## R-3m CdCN2(01-12) on F-43m CdSe(100)
r2SCAN+rVV10 results
interfacial work of separation: 0.499 J/m2
shortest nearest-neighbor distance across the interface: 2.38 Å
interfacial dipole: -0.510 eV

## Pnma Ru2Si(001) on Pbcm CaNb2O4(010)
r2SCAN+rVV10 results
remark: this method failed a lab check: work of separation
interfacial work of separation: 1.27 J/m2

## δ-Ni2Si(001)/cubic barium selenide (100)
r2SCAN+rVV10 results
remark: this method failed a lab check: work of separation
interfacial work of separation: 1.31 J/m2

## tetragonal palladium(II) selenide (001)/cubic gallium arsenide (110)
r2SCAN+rVV10 results
interfacial work of separation: 0.783 J/m2
shortest nearest-neighbor distance across the interface: 2.39 Å
interfacial dipole: 0.600 eV

## MAX-phase Ti2AlN(10-10)/hexagonal tungsten carbide (10-10)
r2SCAN+rVV10 results
interfacial work of separation: 3.03 J/m2
shortest nearest-neighbor distance across the interface: 2.05 Å
contact potential difference: -1.39 eV

## zinc-blende beryllium telluride (100)/tetragonal strontium peroxide (001)
r2SCAN+rVV10 results
interfacial work of separation: 1.52 J/m2
shortest nearest-neighbor distance across the interface: 1.47 Å
interfacial dipole: 2.39 eV

## hexagonal Sc5Ge3(10-10)/hexagonal tungsten carbide (10-11)
r2SCAN+rVV10 results
interfacial work of separation: 3.85 J/m2
shortest nearest-neighbor distance across the interface: 2.38 Å
contact potential difference: -1.16 eV

## cubic calcium(110)/orthorhombic Sr3GeO(100)
r2SCAN+rVV10 results
remark: this method failed a lab check: work of separation
interfacial work of separation: 0.929 J/m2

## body-centered tetragonal indium(101)/cubic SrHg(111)
r2SCAN+rVV10 results
interfacial work of separation: 1.20 J/m2
shortest nearest-neighbor distance across the interface: 3.03 Å
contact potential difference: 0.924 eV

## Fm-3m Pt(111) on P6/mmm Li3N(11-20), fit 3
r2SCAN+rVV10 results
remark: this method failed a lab check: work of separation
interfacial work of separation: 2.59 J/m2

## orthorhombic lead(II) oxide (100)/trigonal CaMg2Sb2(0001), fit 2
r2SCAN+rVV10 results
interfacial work of separation: 0.340 J/m2
shortest nearest-neighbor distance across the interface: 3.09 Å
interfacial dipole: -0.358 eV

## cuprite cuprous oxide (111)/4H silicon carbide (10-10), fit 3
r2SCAN+rVV10 results
interfacial work of separation: 2.72 J/m2
shortest nearest-neighbor distance across the interface: 1.66 Å
interfacial dipole: -0.651 eV

## cubic cadmium telluride (110)/palmierite-type barium orthovanadate (01-12)
r2SCAN+rVV10 results
interfacial work of separation: 0.431 J/m2
shortest nearest-neighbor distance across the interface: 2.21 Å
interfacial dipole: 0.890 eV

## L12 VRh3(100)/orthorhombic strontium pyrotantalate (010)
r2SCAN+rVV10 results
remark: this method failed a lab check: work of separation
interfacial work of separation: 1.27 J/m2

## cubic V3Sb(110)/L12 HfIr3(110)
r2SCAN+rVV10 results
interfacial work of separation: 7.24 J/m2
shortest nearest-neighbor distance across the interface: 2.31 Å
contact potential difference: -0.887 eV

## cubic strontium oxide (100)/cubic NbRuSb(110)
r2SCAN+rVV10 results
interfacial work of separation: 1.09 J/m2
shortest nearest-neighbor distance across the interface: 1.97 Å
interfacial dipole: -2.88 eV